With PBEsol+DMFT, we obtain for orthorhombic palladium platinum germanide PdPt$_3$Ge$_2$ (Pmc2$_1$, No. 26) a largest lasting moment of a d shell in the paramagnet of 0.014 μB, a largest instantaneous moment of a d shell of 0.719 μB and a mass enhancement of the quasiparticles of 1.005.

Calculations on an Au-on-Ni substitution (site 2 of 3) in tetragonal CoNi$_3$Cu$_2$Al$_6$ intermetallic (P4mm, No. 99) (Au doping level: 16.7%) with PBEsol+DMFT yield a largest lasting moment of a d shell in the paramagnet of 0.265 μB and a largest instantaneous moment of a d shell of 1.320 μB.

With PBEsol+DMFT, we obtain for monoclinic Bi$_2$Fe$_4$SO$_8$ (Pm, No. 6) (intermediate defect pair) (remark: not the ground state) a largest lasting moment of a d shell in the paramagnet of 4.731 μB and a largest instantaneous moment of a d shell of 4.756 μB.

With PBEsol+DMFT, we obtain for trigonal manganese rhodium phosphide MnRhP (P31m, No. 157) a largest lasting moment of a d shell in the paramagnet of 3.093 μB and a largest instantaneous moment of a d shell of 3.345 μB.

With PBEsol+DMFT, we obtain for a nanosheet of monoclinic MoReS$_3$Se (P2/m, No. 10) (2-layer) a largest lasting moment of a d shell in the paramagnet of 0.114 μB, a largest instantaneous moment of a d shell of 1.733 μB and a mass enhancement of the quasiparticles of 1.034.

Calculations on a Lu-on-Nb substitution in A15 Nb$_3$Al (Pm$\bar{3}$n, No. 223) (Lu doping level: 16.7%) with PBEsol+DMFT yield a largest lasting moment of a d shell in the paramagnet of 0.179 μB and a largest instantaneous moment of a d shell of 1.772 μB.

With PBEsol+DMFT, we obtain for a neutral Cu interstitial in MnS2O6F2 (P-3) (33-atom cell) a largest lasting moment of a d shell in the paramagnet of 4.885 μB and a largest instantaneous moment of a d shell of 4.896 μB.

Calculations on the monoclinic palladium silver oxide PdAgO$_2$(001) surface (P2/m, No. 10) (14.0 Å thin film) with PBEsol+DMFT yield a largest lasting moment of a d shell in the paramagnet of 0.510 μB, a largest instantaneous moment of a d shell of 1.176 μB and a mass enhancement of the quasiparticles of 1.619.

Calculations on a neutral Ni monovacancy (next to 4 Co and 8 Ni) in tetragonal cobalt nickel antimonide CoNi$_6$Sb (P4/mmm, No. 123) (periodic cell with 32 atoms) with PBEsol+DMFT yield a largest lasting moment of a d shell in the paramagnet of 1.512 μB and a largest instantaneous moment of a d shell of 1.833 μB.

With PBEsol+DMFT, we obtain for the (010) face of orthorhombic W$_4$Mo$_4$Cr intermetallic (Fmmm, No. 69) (4.7 Å thin film) a largest lasting moment of a d shell in the paramagnet of 0.133 μB, a largest instantaneous moment of a d shell of 1.798 μB and a mass enhancement of the quasiparticles of 1.091.

With PBEsol+DMFT, we obtain for monoclinic Fe$_2$Co$_3$Ga intermetallic (C2/m, No. 12) a largest lasting moment of a d shell in the paramagnet of 2.255 μB and a largest instantaneous moment of a d shell of 2.578 μB.

With PBEsol+DMFT, we obtain for a sheet of CrGaSe3 (Cmc21) (2 layers) a largest lasting moment of a d shell in the paramagnet of 3.247 μB and a largest instantaneous moment of a d shell of 3.444 μB.

With PBEsol+DMFT, we obtain for monoclinic Ti$_5$MnIr$_6$ intermetallic (P2/m, No. 10) (remark: not the ground state) a largest lasting moment of a d shell in the paramagnet of 3.423 μB and a largest instantaneous moment of a d shell of 3.616 μB.

With PBEsol+DMFT, we obtain for hexagonal Mg$_2$NiAl$_3$ intermetallic (P6$_3$/mmc, No. 194) a largest lasting moment of a d shell in the paramagnet of 0.000 μB and a largest instantaneous moment of a d shell of 0.941 μB.

With PBEsol+DMFT, we obtain for the hexagonal perovskite RbCoCl$_3$(11$\bar{2}$0) surface (6.9 Å thin film) a largest lasting moment of a d shell in the paramagnet of 2.890 μB and a largest instantaneous moment of a d shell of 2.909 μB.

With PBEsol+DMFT, we obtain for a neutral Pt monovacancy (site 3 of 5) in tetragonal Ti$_3$CrPt$_{12}$ intermetallic (P4/mmm, No. 123) (periodic cell with 32 atoms) a largest lasting moment of a d shell in the paramagnet of 4.114 μB and a largest instantaneous moment of a d shell of 4.234 μB.